{"formula": "monoclinic ordered Ba0.25Sr0.75C2", "sg": "C2", "xc": "optB88-vdW", "remark": "doubtful: it includes the strain energy of another functional's geometry", "formation energy referenced to the C2/c phases of BaC2 and SrC2 [meV per atom]": 4.961}